Formula & Symmetry & Method & Result \\
\hline
tetragonal bismuth antimonate (BiSbO$_{4}$) & No. 141 & r2SCAN & directional harmonic mean hole mass ⟨1/m$_{h}$*⟩⁻¹ 0.715 m0; G$_{Hill}$ 36.95 GPa; Hill Young's modulus E$_{H}$ 100.6 GPa; stiffness matrix element C11 199.8 GPa; stiffness matrix element C12 49.19 GPa \\
trigonal AuPd2Te6 & P-31c & PBEsol & ΔH$_{f}$ -0.28 eV per atom \\
hexagonal Zr-Ti-Pb compound Zr$_{3}$Ti$_{3}$Pb$_{2}$ & No. 187 & r2SCAN-L & V/N 20.9 Å³ per atom \\
Fr2KGaCl6 & Fm-3m & HSE06 & D$_{calc}$ 3.988 g cm⁻³; mean distance to the closest neighbouring atom 2.742 Å; unit-cell parameter a 10.85 Å; average nearest-neighbor distance at the 6-coordinate Ga site 2.381 Å \\